Compound  Space group  Case  Functional  Remark  Surface energy [J/m2]
Al4 Co1 Ru3  I4/mmm  (100) slab, d_slab = 4.2 Å  SevenNet-l3i5 (machine-learned potential)  -  2.12
dihafnium nitride (Hf2N)  Pnnm  (001) slab, d_slab = 4.8 Å  LDA+SOC  doubtful: it includes the strain energy of another functional's geometry  2.65
Al3 Ni2 Ru1  P4/mmm  (101) slab, d_slab = 11.2 Å  PBEsol  -  2.63
WCo3  Pmmn  (100) surface, 4.0 Å film  EAM (force field)  -  1.88
Ag8 Au1  I4/mmm  (100) slab, d_slab = 17.2 Å  r2SCAN+SOC  doubtful: it includes the strain energy of another functional's geometry  1.10
As1 Au1 K1 Rb1  Ama2  (110) slab, d_slab = 4.9 Å  r2SCAN  doubtful: it includes the strain energy of another functional's geometry  0.43
Pd1 Pt1 Si4  R-3m  (11-20) slab, d_slab = 8.2 Å  r2SCAN  -  0.89
Cu2 O5 Y2  C2/m  (100) slab, d_slab = 11.5 Å  LDA  doubtful: it includes the strain energy of another functional's geometry  0.90